Simulation summary

We ran r²SCAN on triclinic Mo3S4 (P-1) and found that its dω_max/dP is 3.3 cm-1/GPa, its Grüneisen parameter of the highest-frequency mode is 0.96, its lowest mode Grüneisen constant from 50 cm-1 upwards is -1.1 and its B_0 is 125 GPa.
We ran r2SCAN+U on tetragonal TiTa2O6 (P42/mnm) and found that its dω_max/dP is 2.8 cm-1/GPa, its Grüneisen parameter of the highest-frequency mode is 0.67, its lowest mode Grüneisen constant from 50 cm-1 upwards is -5.4 and its B_0 is 199 GPa.
When SrSi2 (P4332) is calculated with r²SCAN, the dω_max/dP is 11.2 cm-1/GPa, the Grüneisen parameter of the highest-frequency mode is 1.74, the lowest mode Grüneisen constant from 50 cm-1 upwards is 0.62 and the B_0 is 63 GPa. In experiments on it, the bulk modulus is 50.3 GPa (SrSi2 type).
When orthorhombic SrPdGa3 (Cmcm) is calculated with r²SCAN, the dω_max/dP is 6.3 cm-1/GPa, the Grüneisen parameter of the highest-frequency mode is 2.19, the lowest mode Grüneisen constant from 50 cm-1 upwards is 0.7 and the B_0 is 73 GPa.